{"compound": "monoclinic gallium sesquioxide", "system": "native gallium interstitial, total magnetization (μB): 1 for q = +2, 0 for q = +1", "method": "DD-r2SCAN", "remark": "one charge is never the lowest (negative U); such values missed their lab check", "vertical emission energy for recombination of a conduction band electron with the defect in charge state +2 [eV]": 0.11, "vertical electron photoionization energy of the defect in charge state +1 [eV]": 2.62}